DFT results

## Sn2Ge5Si (R3m, rhombohedral)
r²SCAN results
lattice parameter a: 4.153 Å
c-axis length: 40.84 Å